formula  space group  case  functional  result  experiment
HfAl3  C2/m  -  PBEsol  lattice constant a 5.607 Å; lattice constant b 5.608 Å; lattice constant c 8.986 Å  -
ordered PtS₀.₅SeTe₀.₅  Cm  sulfur-site chlorine, site fraction 1/6  PBEsol  lattice constant a 11.92 Å; lattice constant b 3.790 Å; lattice constant c 6.538 Å; mean distance from the doped site to its 3 nearest neighbours 2.610 Å; change in volume per atom 0.756 %  -
GaLaO₃  Imma  -  PBEsol  lattice constant a 5.466 Å; lattice constant b 7.734 Å; lattice constant c 5.531 Å  -
corderoite (Hg3S2Cl2)  I213  As substituting for S, 1 in 8  r2SCAN  lattice constant a 9.100 Å; mean distance from the doped site to its 3 nearest neighbours 2.506 Å; change in volume per atom 1.550 %  -
AlN₃ScY  Imm2  -  PBEsol  lattice constant a 3.142 Å; lattice constant b 4.630 Å; lattice constant c 9.442 Å; density 4.905 g/cm³; mean distance to the nearest neighbour 2.153 Å; mean distance from Al to its 6 nearest neighbours 2.189 Å  -
ordered PdTe₀.₅Se₁.₅  P2₁  -  PBEsol  lattice constant a 6.257 Å; lattice constant b 6.250 Å; lattice constant c 6.266 Å; density 7.827 g/cm³; mean distance to the nearest neighbour 2.566 Å; β of the conventional cell 91.00 °  -
Ir₆Ru  C2/m  -  PBEsol  lattice constant a 8.547 Å; lattice constant b 3.823 Å; lattice constant c 6.045 Å  -
Hf3TaNb2N6  P3m1  S substituting for N (site 1 of 6), 16.7% S  r2SCAN  lattice constant a 3.073 Å; lattice constant c 17.51 Å; mean distance from the doped site to its 6 nearest neighbours 2.587 Å; change in volume per atom 7.535 %  -
Cu₃Ni  Fm3̄m  -  PBE  lattice constant a 5.714 Å  -
NbP  I41md  -  r2SCAN  lattice constant a 3.335 Å; lattice constant c 11.46 Å; density 6.456 g/cm³; mean distance to the nearest neighbour 2.539 Å; shortest distance between two atoms 2.539 Å  a = 3.33, c = 11.38 Å (NbAs type), density 6.54 g/cm³ (tetragonal, theoretical density)
Mo₂W  P3̄m1  tungsten-site chromium, with 11.1% chromium  r2SCAN  lattice constant a 4.454 Å; lattice constant c 2.727 Å; mean distance from the doped site to its 8 nearest neighbours 2.701 Å; change in volume per atom -1.125 %  -
ordered Mg₀.₆Zn₀.₄O  R3̄m  oxygen-site fluorine (site 3 of 3), site fraction 1/20  PBEsol  lattice constant a 3.018 Å; lattice constant c 36.88 Å; mean distance from the doped site to its 6 nearest neighbours 2.239 Å; change in volume per atom 2.139 %  -